Compound; Space group; Theory; Formation energy per atom [eV/atom]
Sc2InBN4; Cmmm; PET-OMat-S (machine-learned potential); -0.49